First-principles data

Q: What does vdW-DF-cx give for vanadium replacing Hf in La2Hf3O9 [I23, no. 197] (1 in 6) (remark: doubtful: it includes the strain energy of another functional's geometry)?
A: The substitution energy is 3.07 eV.

Q: What does r²SCAN give for S replacing N in LaIr2B2N [I4/mmm, no. 139] (1 in 5) (remark: doubtful)?
A: The substitution energy is 0.68 eV.

Q: What does rVV10 give for Ti substituting for Hf in Be17Hf2 [R-3m] (1 in 4)?
A: The substitution energy is 0.32 eV.

Task: estimate the HSE06 result for Sb substituting for Sn in Li2HgSnTe4 [I-42m] (1 in 4) (remark: doubtful: it includes the strain energy of another functional's geometry).
Answer: substitution energy 1.23 eV

Q: What does PBEsol give for Ti substituting for Hf (next to 2 Au, 6 Hf and 5 Zn) in Hf4AuZn3 [Pmm2] (1 in 16)?
A: The substitution energy is 0.17 eV.

Task: estimate the SevenNet-l3i5 (machine-learned potential) result for Pb substituting for Sc in Y2ScAlO6 [R-3] (1 in 4).
Answer: substitution energy 8.17 eV

Task: estimate the LDA result for Se replacing As (site 4 of 5) in In7GaAs5Sb3 [Pm, no. 6] (1 in 10) (remark: doubtful: it includes the strain energy of another functional's geometry).
Answer: substitution energy -0.11 eV

Q: What does SevenNet-0 (machine-learned potential) give for Fe replacing Cu in PdCu2In [P4/mmm, no. 123] (1 in 16)?
A: The substitution energy is 0.65 eV.

Task: estimate the r2SCAN+D3(BJ)-ATM result for Cl substituting for O in LiBi3O4At2 [C2] (1 in 12) (remark: doubtful).
Answer: substitution energy 2.54 eV

Q: What does r²SCAN give for N substituting for O in tetragonal PdO [P42/mmc] (1 in 16)?
A: The substitution energy is 1.97 eV.

Q: What does HSE06 give for P replacing S (site 1 of 2) in a sheet of Pt3TeS4Se (1 in 16) (remark: doubtful: it includes the strain energy of another functional's geometry)?
A: The substitution energy is 1.18 eV.

Q: What does PBEsol give for Zn replacing Cu in Sr3Au4Cu2 [C2/m, no. 12] (1 in 6)?
A: The substitution energy is -0.41 eV.